Computed values

crystal, symmetry, system, theory, remark, result, measured
GaAlB2P4, Cm, "(010) surface, 8.7 Å film", BEEF-vdW, doubtful: it includes the strain energy of another functional's geometry, E_surf 0.9 J/m², -
Sr₃V₂O₈, No. 166, "Rh_Sr (10-fold site), on 1 of 6 sublattice sites", r2SCAN meta-GGA, -, computed HOMO-LUMO gap 0.960 eV, -
Mg₅CuZn₄, No. 123, "V_Mg× (site 3 of 3), 40-site supercell", r2SCAN meta-GGA, -, average outward relaxation of the first-neighbor shell around the defect -0.126 Å; largest host-atom relaxation distance 1.413 Å, -
CaIrGaAl, No. 160, -, r2SCAN meta-GGA, -, DOS near EF (about ±0.2 eV) 0.354 states/eV per atom; average vF 5.943 10⁵ m/s, -
TiNi₅Cu₂, No. 139, -, DFT-LDA, doubtful: it includes the strain energy of another functional's geometry, heat of formation -0.2 eV per atom, -
low quartz (SiO₂), -, "Na_Si, 5.56% Na-doped", HSE06 hybrid DFT, doubtful: the cell's symmetry or starting geometry may have kept it from a lower structure, computed largest energy gap near the Fermi level 4.464 eV; computed HOMO-LUMO gap 0.313 eV; cell spin magnetic moment 3 μ_B; highest spin moment of any atom 0.666 μ_B, "undoped SiO2 (quartz, P3121): band gap = 9.0 eV (approximate)"
MoMnIr₂, No. 123, -, DFT (PBEsol), -, unit-cell edge length a 3.795 Å; c-axis lattice parameter 3.769 Å, -
Au₃InGaSn, No. 11, -, DFT (PBEsol), -, DOS near EF (about ±0.4 eV) 0.331 states/eV per atom, -
Fe₇Ni₂, -, "thin (0001)-oriented layer, ~7 Å slab cut parallel to {111} of the cubic parent structure, with Co occupying the outermost Fe sites", DFT (PBEsol), -, DOS near EF (about ±0.2 eV) 1.030 states/eV per atom; spin polarization P close to the Fermi level -68.94 %; highest spin moment of any atom 2.727 μ_B, -
YScCS(112̄0), No. 160, 3.6 Å thick layer, r2SCAN meta-GGA, -, average nearest-neighbor distance ⟨dNN⟩ 2.217 Å; slab thickness between the outermost nuclei 2.302 Å; minimum interatomic distance 2.058 Å, -
YNiAl₃(001), No. 62, 5.3 Å thick layer, DFT (PBEsol), -, DOS near EF (about ±0.2 eV) 0.632 states/eV per atom, -
MgHf₂Ir₃(101), No. 123, 15.0 Å thick layer, r2SCAN meta-GGA, -, average nearest-neighbor distance ⟨dNN⟩ 2.685 Å; slab thickness between the outermost nuclei 13.91 Å; minimum interatomic distance 2.539 Å, -
Mg2Ag3In, Cmmm, "(010) surface, 13.9 Å film", HSE06 hybrid DFT, -, work function 4.2 eV, -
HfZr₃Sn₂N₂, No. 156, "V_N× (next to 3 Hf and 3 Zr), 32-site supercell", HSE06 hybrid DFT, -, DOS near EF (about ±0.4 eV) 0.397 states/eV per atom, -
TiTa₂W₃, No. 123, -, r2SCAN meta-GGA, -, DOS near EF (about ±0.4 eV) 1.027 states/eV per atom, -
SnSi₂Ge₃, No. 36, -, r2SCAN meta-GGA, -, DOS near EF (about ±0.4 eV) 0.086 states/eV per atom, -